Calculated properties

Compound  Case  Theory  Calculated band gap [eV]
lithiated spinel LiTiO2  spin-restricted  r²SCAN+U  0.00